Calculated properties

1. AgHF2 in R-3m, neutral vacancy on the Ag sublattice (VAg), supercell size: 52 atoms: PBE0 total magnetic moment per cell 1 μB, largest on-site spin moment 0.085 μB
2. SnGeSi2O8 in Immm, Ta-for-Sn substitution (TaSn), 1 out of 4: LDA total magnetic moment per cell 0.926 μB, largest on-site spin moment 0.516 μB
3. ZrHf2N4 in Pm, neutral F interstitial, 28-atom cell: PBE total magnetic moment per cell 1 μB, largest on-site spin moment 0.445 μB
4. AlGaN2 in P1, C-for-N substitution (CN) (site 3 of 6), 1 out of 12: WC total magnetic moment per cell 0.998 μB, largest on-site spin moment 0.518 μB
5. In2AsSb in P-4m2, neutral Sb vacancy, 32-atom cell: HSE06 total magnetic moment per cell 1 μB, largest on-site spin moment 0.043 μB
6. Pt3SnS4Se4 in P2/m, Cl-for-S substitution (ClS) (site 2 of 2), dopant: Cl, 12.5%: PBE0 (remark: doubtful) total magnetic moment per cell 0.500 μB, largest on-site spin moment 0.247 μB
7. rutile GeO2 in P42/mnm, Fe-for-Ge substitution (FeGe), dopant: Fe, 25%: PBE total magnetic moment per cell 2.002 μB, largest on-site spin moment 1.596 μB
8. WSe2, Nb-for-W substitution (NbW) in a sheet, dopant: Nb, 11.1%: PBE (remark: doubtful: the moment doesn't fit the electron count, so bands are partly filled on this k-mesh) total magnetic moment per cell 0.549 μB, largest on-site spin moment 0.123 μB
9. ZnMgO2 in C2/m, Ag-for-Zn substitution (AgZn) (site 2 of 2), 1 out of 9: LDA total magnetic moment per cell 1 μB, largest on-site spin moment 0.359 μB
10. Zn2BeS3 in P3m1, In-for-Zn substitution (InZn) (site 2 of 2), dopant: In, 25%: LDA (remark: doubtful) total magnetic moment per cell 0.125 μB, largest on-site spin moment 0.024 μB
11. ZnMgCl4 in P-4m2, Se-for-Cl substitution (SeCl) (next to 2 Zn), dopant: Se, 3.12%: LDA total magnetic moment per cell 1 μB, largest on-site spin moment 0.793 μB
12. zinc-blende MgSe, I-for-Se substitution (ISe), dopant: I, 12.5%: PBE+D3(BJ) (remark: doubtful: the moment doesn't fit the electron count, so bands are partly filled on this k-mesh) total magnetic moment per cell 0.747 μB, largest on-site spin moment 0.013 μB
13. AlGaP2 in Pm, neutral vacancy on the Ga sublattice (VGa) (site 3 of 3), supercell size: 24 atoms: PBEsol (remark: doubtful) total magnetic moment per cell 0.102 μB, largest on-site spin moment 0.022 μB
14. Ag2Na3F5 in Immm, O-for-F substitution (OF) (site 1 of 3), dopant: O, 20%: SCAN (remark: doubtful) total magnetic moment per cell 0.429 μB, largest on-site spin moment 0.270 μB
15. MoSTe in P-3m1, neutral vacancy on the S sublattice (VS), biaxial ε∥ = +3%, (0001) plane in the ordered lattice's basis, cell size 24 atoms: AM05 (remark: doubtful) total magnetic moment per cell 0.124 μB, largest on-site spin moment 0.041 μB
16. GeSi3O8 in Cmmm, N-for-O substitution (NO) (site 3 of 3), dopant: N, 6.25%: r2SCAN total magnetic moment per cell 1 μB, largest on-site spin moment 0.610 μB